orthorhombic YCoAl<sub>2</sub> in Cmcm, #63, (001) slab, slab thickness = 7.0 Å by WC -> electronic density of states near the Fermi level (within about 0.2 eV) 0.551 states/eV per atom
rhombohedral Pt<sub>2</sub>NiIn<sub>4</sub> in R-3m, #166, (10-11) slab, slab thickness = 10.9 Å by DFT-LDA -> electronic density of states near the Fermi level (within about 0.2 eV) 0.518 states/eV per atom
orthorhombic TiTa<sub>5</sub>W<sub>6</sub> in Immm, #71, (001) slab, slab thickness = 6.8 Å by TM -> electronic density of states near the Fermi level (within about 0.2 eV) 1.021 states/eV per atom
tetragonal TaRh in P4/mmm, #123, (101) slab, slab thickness = 18.2 Å by DFT (PBEsol) -> electronic density of states near the Fermi level (within about 0.2 eV) 0.753 states/eV per atom
monoclinic Ca<sub>3</sub>Pd<sub>4</sub>Sn<sub>2</sub> in C2/m, #12, (010) slab, slab thickness = 9.0 Å by vdW-DF2 (remark: doubtful) -> electronic density of states near the Fermi level (within about 0.2 eV) 0.621 states/eV per atom
Ba3LaO4 in C2/m, (010) surface, 3.8 Å film by DFT (PBEsol) -> electronic density of states near the Fermi level (within about 0.2 eV) 0.385 states/eV per atom
tetragonal USi<sub>2</sub> in I4<sub>1</sub>/amd, #141, (100) slab, slab thickness = 3.8 Å by optB86b-vdW -> electronic density of states near the Fermi level (within about 0.2 eV) 2.986 states/eV per atom
orthorhombic YCoGe<sub>2</sub> in Cmcm, #63, (100) slab, slab thickness = 4.1 Å by r2SCAN+rVV10 -> electronic density of states near the Fermi level (within about 0.2 eV) 0.659 states/eV per atom
tetragonal Sc<sub>2</sub>IrO<sub>6</sub> in P4<sub>2</sub>/mnm, #136, (001) slab, slab thickness = 18.7 Å by DFT-LDA -> electronic density of states near the Fermi level (within about 0.2 eV) 0.709 states/eV per atom
tetragonal Sc<sub>5</sub>Sb<sub>4</sub>S in I4/mmm, #139, (100) slab, slab thickness = 6.0 Å by DFT (PBEsol) -> electronic density of states near the Fermi level (within about 0.2 eV) 0.699 states/eV per atom
orthorhombic TaPt<sub>2</sub> in Cmcm, #63, (001) slab, slab thickness = 4.7 Å by HSE06 hybrid DFT -> electronic density of states near the Fermi level (within about 0.2 eV) 0.521 states/eV per atom
hexagonal La<sub>2</sub>PdAgGe<sub>2</sub> in P-6m2, #187, (11-20) slab, slab thickness = 11.0 Å by r2SCAN meta-GGA -> electronic density of states near the Fermi level (within about 0.2 eV) 0.679 states/eV per atom